{"formula": "Ba2PCl(0001)/Li2S(111) junction", "xc": "r2SCAN+rVV10", "work of separation (WoS) [J m-2]": 0.21, "minimum distance across the interface d_min [Å]": 2.42, "interface dipole potential step ΔV [eV]": 0.23}
{"formula": "amorphous B0.6Lu0.4O1.5 on GaN", "xc": "dielectric-dependent PBE0", "remark": "a learned potential made the glass", "calculated insulator band gap [eV]": 7.642}
{"formula": "La0.5Y0.5Al0.75In0.25O3/YScO3 heterojunction (substrate: La0.5Bi0.5Al0.5Sc0.5O3(001))", "xc": "a dielectric-dependent hybrid+SOC", "remark": "this method failed a lab check: barrier for electrons", "E_c(second layer) - E_c(first layer) [eV]": 0.229}
{"formula": "SnSe2(0001)/RbCl(100) junction", "xc": "r2SCAN+rVV10", "work of separation (WoS) [J m-2]": 0.21, "minimum distance across the interface d_min [Å]": 3.65, "interface dipole potential step ΔV [eV]": 0.23}